DFT results

compound & space group & case & method & remark & result & experimental value \\
\hline
PbSrCuO$_{3}$ & Imm2, No. 44 & cell parameters taken from BaSrCuO$_{3}$ & LDA & - & average nearest-neighbor distance 2.130 Å; average distance from the Pb site to its 7 nearest neighbors 2.641 Å & - \\
Li$_{3}$In & Fm$\bar{3}$m, No. 225 & - & GGA-PBE & - & a 6.646 Å; volumetric mass density 3.070 g/cm³; average nearest-neighbor distance 2.878 Å; min. In–1NN distance 2.878 Å; longest In bond length in the first coordination shell 2.878 Å & - \\
LiAgH$_{2}$O$_{2}$ & Pma2, No. 28 & 6 GPa & LDA & - & volume per atom 7.6 Å^3/atom & - \\
WMoN$_{2}$ & P6$_{3}$/mmc, No. 194 & -1.5% isotropic strain within the (0001) plane & r²SCAN & - & D(E) averaged from about 0.2 eV below to about 0.2 eV above E$_{F}$ 0.300 states/eV per atom; average of the two in-plane principal stresses (tension taken as positive) -12.64 GPa & - \\
purple plague (AuAl$_{2}$) & Fm$\bar{3}$m, No. 225 & - & PW91 & - & D(E) averaged from about 0.2 eV below to about 0.2 eV above E$_{F}$ 0.306 states/eV per atom; mean Fermi velocity ⟨v$_{F}$⟩ 10.90 10⁵ m/s & - \\
CrB-type CaSi & - & - & GGA-PBE & - & wavenumber of the lowest-lying optical phonon at the Brillouin zone centre (negative if imaginary) 142.8 cm-1 & - \\
CrN & I4/mmm, No. 139 & uniaxial strain ∥ [001]: +2%, transverse dimensions constant & revPBE & - & net magnetization 0.00 μB per atom & - \\
CaCo$_{2}$Ge$_{2}$ & I4/mmm, No. 139 & - & GGA-PBEsol & - & D(E) averaged from about 0.2 eV below to about 0.2 eV above E$_{F}$ 0.451 states/eV per atom; direction-averaged Drude plasma frequency 3.756 eV; basal-plane Drude plasma energy ħω_p 3.311 eV; unscreened plasma frequency along c 4.516 eV; product of resistivity and electron mean free path, averaged over directions 16.77 10⁻¹⁶ Ω m²; in-plane ρ$_{0}$ × λ (⊥ c) 19.32 10⁻¹⁶ Ω m² & - \\
wurtzite BeTe & P6$_{3}$mc, No. 186 & -0.75% [11$\bar{2}$0] uniaxial strain & HSE06@PBE & - & calculated bandgap 2.76 eV & unstrained BeTe (F-43m): band gap 2.8 eV (indirect) \\
SnSi$_{3}$ & R3m, No. 160 & - & CHGNet 0.3.0 (machine-learned potential) & - & wavenumber of the lowest-lying optical phonon at the Brillouin zone centre (negative if imaginary) 52.25 cm-1 & - \\
CdI2-type SnSe$_{2}$ & - & +3% isotropic strain within the (0001) plane & rev-vdW-DF2 & without LO-TO splitting & highest Γ-point phonon frequency 211 cm-1 & - \\
InGa$_{6}$Sb$_{7}$ & R3m, No. 160 & - & PET-OMAD-S (machine-learned potential) & - & volume per atom 29.4 Å^3/atom & - \\